First-principles data

| compound | space group | theory | magnetic moment per atom [Bohr magnetons per atom] |
|---|---|---|---|
| Zr₅Al₃B | P6₃/mcm | DFT-r2SCAN | 0.00 |
| K₄ZnS₃ | Cm | DFT-r2SCAN | 0.00 |